{"compound": "tetragonal CuInSb", "space_group": "P4/nmm", "method": "MACE-MPA-0 (machine-learned potential)", "bulk modulus [GPa]": 55}
{"compound": "tetragonal Hf3Au2", "space_group": "I4/mmm", "method": "PET-OMAD-S (machine-learned potential)", "elastic constant C44 [GPa]": 84.77, "Poisson's ratio (Hill average)": 0.303, "longitudinal speed of sound in a polycrystal [km/s]": 3.578, "transverse speed of sound in a polycrystal [km/s]": 1.902, "elastic Debye temperature [K]": 235.1}
{"compound": "tetragonal ordered Zr0.5Hf0.5Ga3", "space_group": "P4/mmm", "method": "vdW-DF2", "formation energy [eV per atom]": -0.15}
{"compound": "orthorhombic ScAuOSe", "space_group": "Cmme", "method": "MACE-MPA-0 (machine-learned potential)", "lowest optical phonon at the zone centre (negative if imaginary) [cm⁻¹]": 22.24}
{"compound": "monoclinic Ru2TiMoSi4", "space_group": "Pm", "method": "MACE-MPA-0 (machine-learned potential)", "shear modulus (Hill average) [GPa]": 69.99, "Young's modulus (Hill average) [GPa]": 185.8, "Poisson's ratio (Hill average)": 0.327, "longitudinal speed of sound in a polycrystal [km/s]": 6.231, "transverse speed of sound in a polycrystal [km/s]": 3.159, "elastic Debye temperature [K]": 442.0}
{"compound": "trigonal ordered Cd0.25Zn0.75S0.75Te0.25", "space_group": "P3m1", "method": "PBEsol", "calculated smallest direct gap [eV]": 0.171}
{"compound": "RhInO4", "space_group": "P21/c", "method": "LDA", "calculated band gap [eV]": 0.00}
{"compound": "trigonal AlB2As2Sb", "space_group": "P3m1", "method": "PBEsol", "calculated band gap [eV]": 0.26}
{"compound": "tetragonal Zr2RuIn", "space_group": "P4/mmm", "method": "r2SCAN", "remark": "without LO-TO splitting", "highest zone-center phonon [cm⁻¹]": 209}
{"compound": "rhombohedral Ga2AlBAs4", "space_group": "R3m", "method": "rMS-RPBEl", "remark": "doubtful: the gap is so narrow that the bands may be inverted", "hole mass (harmonic mean over directions) [m_e]": 0.128}
{"compound": "Co2NiIn3", "space_group": "P4/mmm", "method": "PBEsol+DMFT", "calculated band gap [eV]": 0.00}
{"compound": "trigonal LiSrCuF6", "space_group": "P312", "system": "uniaxially strained by +2.25% along [1-100], zero transverse strain", "method": "r²SCAN+D4", "largest spin moment on one atom [μB]": 1.237, "energy relative to the unstrained cell [meV/atom]": 1.958, "uniaxial stress, positive in tension [GPa]": 2.106}
{"compound": "rhombohedral YInS2", "space_group": "R-3m", "method": "PET-OMAD-S (machine-learned potential)", "remark": "without LO-TO splitting", "highest zone-center phonon [cm⁻¹]": 261}
{"compound": "rhombohedral Cs2SnHgBr6", "space_group": "R-3", "method": "WC", "remark": "doubtful: the gap is so narrow that the bands may be crossed or inverted", "calculated smallest direct gap [eV]": 0.983}
{"compound": "Zr4CuZn", "space_group": "P4/mmm", "system": "on the lattice of Ti4CuZn", "method": "MACE-MPA-0 (machine-learned potential)", "lowest optical phonon at the zone centre (negative if imaginary) [cm⁻¹]": 102.8}
{"compound": "hexagonal Ti4GaC2S", "space_group": "P-6m2", "method": "MACE-MPA-0 (machine-learned potential)", "shear modulus (Hill average) [GPa]": 110.2, "Young's modulus (Hill average) [GPa]": 268.4, "elastic constant C11 [GPa]": 309.8, "elastic constant C12 [GPa]": 85.90, "elastic constant C13 [GPa]": 89.47, "elastic constant C33 [GPa]": 278.7}